DFT results

PBEsol gives ScTi2In3 (space group #65) a DOS near EF (about ±0.2 eV) of 1.007 states/eV per atom.
PBEsol gives In2AgAu3Sn3 (space group #156) an average volume per atom of 23.2 Å^3/atom.
LDA gives CaH2S2 (space group #164) a bulk modulus B of 26 GPa.
PBEsol gives Co3FeNi4 (space group #8) a magnetic moment of 1.24 Bohr magnetons per atom.
MACE-MPA-0 (machine-learned potential) predicts that InAlB2P4 (space group #121) has a lowest zone-centre optic mode frequency (negative when imaginary) of 92.88 1/cm.
r2SCAN predicts that Cd3HgS3Se (space group Amm2) has an average volume per atom of 26.5 Å^3/atom.
r2SCAN gives PaRu2In (space group Fm-3m) (remark: without LO-TO splitting) a highest-frequency Γ mode without LO–TO splitting of 159 1/cm.
r2SCAN predicts that AgInSn (space group #216) (at the lattice parameters of CuInSn) has an elastic modulus C44 of 19.07 GPa, a Poisson's ratio (Voigt–Reuss–Hill average) of 0.432, a longitudinal wave speed cL in a polycrystal of 4.096 km s⁻¹, a polycrystalline shear wave velocity of 1.420 km s⁻¹ and a Debye temperature (elastic) of 173.2 K.